orthorhombic F6 Pb1 Zr1 [Cmme] by r2SCAN shifted to the HSE06 gap => long-wavelength limit of the optical refractive index n_∞ 1.69, high-frequency dielectric constant 2.85, refractive index at 589 nm 1.71, birefringence in the long-wavelength limit 0.017, refractive-index anisotropy at 589 nm 0.017, Abbe number 51